First-principles data

1. Cd₃PbS₂Te₂ in R3m: HSE calculated direct gap E_g,dir 1.093 eV, directional harmonic mean hole mass ⟨1/m_h*⟩⁻¹ 0.357 m0